DFT results

We ran ωB97M-V/SMD//B3LYP-D4 on the aqueous cleavage of the Si-Si bond of Si(NH2)3-SiH3 (a cluster model of silicon-rich nitride) by F⁻ (associative pathway, 3 additional explicit waters, etchant concentration 1 mol/L) (remark: this method missed its lab check) and found that its Gibbs energy barrier at 25 °C (largest rise from the reactants or any minimum reached first) is 59.6 kJ/mol, its log10 of the Eyring rate per bond in s⁻¹ (25 °C, 1 mol/L of etchant) is 2.4 and its log10 of the second-order Eyring rate constant per bond in L mol⁻¹ s⁻¹ (25 °C, dilute limit) is 2.4.
We ran r²SCAN on As_Ga near the Al2O3/In0.5Ga0.5As(001) heterointerface on the cation-terminated face (interface 1 (Al2O3 on the upper cation-terminated (001) face of In0.5Ga0.5As), 0.6 Å into In0.5Ga0.5As, bonded to 2 As + 2 O) (remark: one site in one model; not converged with the cell's size; the same calculation in HSE06 missed its lab check) and found that its effective correlation energy U (charge +1) is -0.22 eV and its effective correlation energy U (charge 0) is 1.41 eV.
We ran r2SCAN-D4/SMD//B3LYP-D4 on Ti–N bond cleavage in TiF3-NH2 (a cluster model of an oxidized titanium nitride surface) by OH⁻ in aqueous solution (hydrolysis reaction, 3 additional explicit waters, etchant concentration 1 mol/L) (remark: this method missed its lab check; the change with temperature is unreliable; the metal has fewer neighbors than in many solids, so may react far more easily than its film; the metal may hold too few waters; ωB97M-V's barriers on metals are below measured ones) and found that its log10 of the Eyring rate per bond in s⁻¹ (80 °C, 1 mol/L of etchant) is 8.6.
When the arsenic–vacancy pair in Ge (germanium) (total spin moment of 0 μB in the -1 charge state and 1 μB in the -2 charge state) is calculated with HSE06 + one-dimensional multiphonon theory (remark: the spin is unsure; depends on the cell's size; from an extrapolated curve; other routes probably dominate; such values missed their lab check badly, and real capture can be far faster), the direct multiphonon capture cross-section at 300 K (electron capture at charge -1) is 1e-18 cm², the direct multiphonon capture cross-section at 150 K (electron capture at charge -1) is 3.5e-21 cm², the direct multiphonon capture cross-section at 450 K (electron capture at charge -1) is 9.7e-18 cm², the direct multiphonon capture coefficient at 300 K (electron capture at charge -1) is 2.6e-11 cm³/s and the activation energy of the capture cross-section near 300 K (electron capture at charge -1) is 0.17 eV.